Calculated properties

hexagonal GaZr<sub>5</sub>Sb<sub>3</sub> (No. 193) was studied in DFT (r2SCAN), where its energy release (−ΔE) on reactive uptake of F<sub>2</sub> equals 9.46 eV per molecule and its relative mass taken up as F<sub>2</sub> in the first step equals 25.6 %. MnFeSi (Pnma) was studied in DFT (r2SCAN), where its energy release (−ΔE) on reactive uptake of F<sub>2</sub> equals 8.33 eV per molecule and its relative mass taken up as F<sub>2</sub> in the first step equals 71.1 %.